Calculated properties

At the HSE06-D3(BJ)//r2SCAN+rVV10 level, WF6 adsorbed on a full inhibitor layer of aniline (bound by aniline + OH* → C6H6N* + H2O; 4.5 per nm²) on amorphous Al2O3 with 7.2 OH per nm² (1.11 nm² cell) (remark: not checked against measurements; one patch of a glass that a learned potential made; the slab has a lower form) shows a molecular ΔE_ads (negative for binding) of -0.29 eV.
At the optB88-vdW//r2SCAN+rVV10 level, (cyclopentadienyl)tris(dimethylamido)hafnium adsorbed on a full inhibitor layer of 3-hexyne (bound by hexyne + H* → C6H11*; 2.5 per nm²), less one molecule per cell, on amorphous HfO2 film surface with an areal OH density of 6.7/nm² (surface cell area 1.19 nm²) (remark: not checked against measurements; one patch of a glass that a learned potential made) shows a molecular ΔE_ads (negative for binding) of -1.40 eV.
At the ωB97M-V//r2SCAN+rVV10 level, RuO4 adsorbed on a full inhibitor layer of acetic acid (bound by AcOH + OH* → C2H3O2* + H2O; 0.7 per nm²) on methylated amorphous SiO2 with 2.8 Si-CH3/nm² and 1.4 OH/nm² (model of SiOCH) (surface cell area 1.45 nm²) (remark: not checked against measurements; one patch of a glass that a learned potential made; the slab may have a lower form) shows a molecular ΔE_ads (negative for binding) of -0.60 eV.
According to r2SCAN+rVV10, bis(tert-butylimido)bis(dimethylamido)molybdenum adsorbed on a full inhibitor layer of acetic acid (bound by AcOH + NH2* → C2H3O2* + NH3; 4.3 per nm²) on a-Si3N4 with 4.3 NH2/nm² and 4.3 NH/nm² (surface cell area 1.16 nm²) (remark: not checked against measurements; crowded by its periodic images; one patch of a glass that a learned potential made; the slab has a lower form) has a molecular ΔE_ads (negative for binding) of -0.95 eV.
At the optB88-vdW//r2SCAN+rVV10 level, tetrakis(ethylmethylamido)hafnium adsorbed on a full inhibitor layer of trimethoxy(propyl)silane (bound by Si(nPr)(OMe)3 → SiC5H13O2* + CH2O* + ½ H2; 2.0 per nm²) on bare W(110) slab (surface cell area 1.48 nm²) (remark: not checked against measurements) shows a molecular ΔE_ads (negative for binding) of -1.26 eV.
According to ωB97M-V//r2SCAN+rVV10, butanethiol adsorbed on Si0.5Ge0.5(100), with OH on each dimer's Si and H on its Ge, on alternate sides of the row (1.22 nm² cell) (remark: not checked against measurements; one random arrangement of the alloy) has a molecular ΔE_ads (negative for binding) of -0.66 eV.
According to optB88-vdW//r2SCAN+rVV10, (cyclopentadienyl)tris(dimethylamido)hafnium adsorbed on a full inhibitor layer of CF3COOH (bound by CF3COOH → C2O2F3* + ½ H2; 6.3 per nm²) on bare Ru(0001) (1.57 nm² cell) (remark: not checked against measurements; the adsorbed precursor is ionized, so this holds only at about one per cell) has a molecular ΔE_ads (negative for binding) of -1.10 eV.
At the optB88-vdW//r2SCAN+rVV10 level, MoO2Cl2 adsorbed on a full inhibitor layer of benzotriazole (bound by benzotriazole → C6H5N3*; 2.0 per nm²) on bare Mo(110) slab (surface cell area 1.54 nm²) (remark: not checked against measurements) shows a molecular ΔE_ads (negative for binding) of -2.85 eV.